First-principles data

Within r²SCAN+rVV10, tetragonal CaCu$_{2}$As$_{2}$ (I4/mmm, no. 139) is found to have an atomic volume of 17.6 Å³/atom.